{"compound": "a single Pb adatom on Ni(111)", "method": "RPBE", "distance to the nearest Ni atom (at its lowest site) [Å]": 2.67, "height above the clean surface's outermost atom (at its lowest site) [Å]": 2.24, "Bader charge (at its lowest site) [e]": 0.45, "magnitude of its Hirshfeld spin moment (at its lowest site) [μB]": 0.12, "energy in the hcp hollow less that in the fcc hollow [eV]": 0.007}
{"compound": "individual W atom on an uncovered NiAl(110) substrate", "method": "r²SCAN+rVV10", "distance to the nearest Ni atom (at its lowest site) [Å]": 2.27, "height above the clean surface's outermost atom (at its lowest site) [Å]": 1.40, "Bader charge (at its lowest site) [e]": -0.73, "magnitude of its Hirshfeld spin moment (at its lowest site) [μB]": 0.40}